Computed values

- Cu2PtRh (space group P4/mmm): HSE12s density of states within about 0.4 eV of the Fermi level 0.797 states/eV per atom
- Cd5MgSTe5 (space group P3m1), neutral sulfur-on-tellurium antisite defect (site 3 of 5), 36-atom supercell, referenced to the pure elements: SevenNet-0 (machine-learned potential) defect formation energy -0.27 eV